{"compound": "strontium calcium platinum oxide Sr2CaPtO6", "space_group": "P2_1/c, monoclinic", "method": "r²SCAN", "electrons per atom (filled shells, Pt 5d)": 7.0, "band centre from the Fermi level (filled shells, Pt 5d) [eV]": -5.28, "electrons per atom (filled shells, O 2p)": 5.1, "band centre from the Fermi level (filled shells, O 2p) [eV]": -2.36}